First-principles data

Crystal  Space group  System  Functional  Result
Li5NBr2  Immm  mobile electrons  r²SCAN+SOC  largest ratio of power factor to scattering time at 300 K with a thermopower of at least 100 μV/K in magnitude 2.5 ×10¹⁰ W/(m K² s); largest ratio of power factor to scattering time at 600 K with a thermopower of at least 100 μV/K in magnitude 7.0 ×10¹⁰ W/(m K² s); largest ratio of power factor to scattering time at 900 K with a thermopower of at least 100 μV/K in magnitude 20 ×10¹⁰ W/(m K² s)
w-boron monoarsenide  -  mobile electrons  HSE06+SOC  largest ratio of power factor to scattering time at 300 K with a thermopower of at least 100 μV/K in magnitude 19 ×10¹⁰ W/(m K² s)